Calculated properties

With r2SCAN+rVV10, we obtain for GeTeSe (Immm) a V_zz at the Se nucleus of -39.4 ×10²¹ V/m² and a Se-site field-gradient asymmetry parameter of 0.39.

With HSE06, we obtain for Cs₂CuI₃Br (Immm) a highest Cu on-site moment magnitude within atom-centered spheres of 0.45 μ_B and a highest I on-site moment magnitude within atom-centered spheres of 0.10 μ_B.

Calculations on Tl₂Mg₂US₆ (C2/m) with r2SCAN+rVV10 shifted to the HSE06 gap yield a static index of refraction (electronic only) of 2.59, an ε_inf of 6.69, a RI at 589 nm of 2.88, a static electronic birefringence of 0.130, a refractive-index anisotropy at 589 nm of 0.177 and an energy at which direct absorption first reaches 1 per micrometre of 2.35 eV.

Calculations on SrTiNiP₂ (I4̄m2) with r2SCAN yield a V_zz at the Sr nucleus of -2.89 ×10²¹ V/m², a Sr-site field-gradient asymmetry parameter of 0.00, a magnitude of the Sr quadrupole coupling constant of 21.3 MHz, a maximum strontium nuclear quadrupole resonance (NQR) frequency of 3.55 MHz, a V_zz at the Ti nucleus of 3.36 ×10²¹ V/m² and a Ti-site field-gradient asymmetry parameter of 0.00.

With r2SCAN+rVV10, we obtain for C₁₀H₁₃ClN₂O₄S (C2/m) an effective electron mass in the a direction of 3.8 m0 and an effective electron mass in the b direction of 6.8 m0.

With r2SCAN+rVV10, we obtain for Cs₂NaTmBr₆ (Fm3̄m) an atomic volume of 34.5 A^3/atom.

With r2SCAN, we obtain for SrMgP2O7 (P21/c) a band-gap shift per unit pressure of 65.0 meV/GPa, a computed ∂E_g/∂(ln V) of -4.32 eV, a computed dE_g^dir/d ln V of -4.32 eV and a bulk modulus of 66.6 GPa.

With r2SCAN+rVV10, we obtain for RbOsCl2F6 (Pmmn) a density of states effective mass of holes of 17 m0, an effective density of states in the valence band at 300 K of 1.7e+21 cm^-3 and a VB1–VB2 splitting in the spin channel of the VBM of 0.00 eV.